First-principles data

Q: What does DFT-PBEsol give for diffusion of the pair of substitutional Ag and a vacancy on Ru sites along the Σ5 (310)[001] symmetric tilt grain boundary in CsCl-type RuAl (remark: not checked against measurements)?
A: The migration barrier Em, [001] direction is 2.95 eV.